{"formula": "interstitial H near the interface of SiO₂ on Si₀.₇₅Ge₀.₂₅(110) strained to Si", "case": "9.4 Å into the Si0.75Ge0.25 from interface 2, bonded to 1 Ge + 1 Si at charge +1, bonded to 1 Si at charge -1, Fermi level at the VBM of Si0.75Ge0.25, against H2 molecules", "xc": "r²SCAN", "remark": "one site in one model; its depth differs with its charge; not checked against measurements", "E_f (q = -1) [eV]": 1.90}
{"formula": "third transition state in the aqueous cleavage of the Si-N bond of Si(NHSiH3)(NH2)2-NH2 (a cluster model of silicon nitride) by OH⁻ with N(CH3)4⁺", "case": "3 further explicit waters, etchant at 1 mol/L, its parts already together, associative path; at this point: Si-N breaks", "xc": "ωB97M-V/SMD//B3LYP-D4", "Wiberg bond index (WBI) for the Si-N bond to the departing group": 0.15, "partial charge on the central Si from IAO population analysis [e]": 1.76, "intrinsic atomic orbital (IAO) charge of the departing nitrogen [e]": -0.83}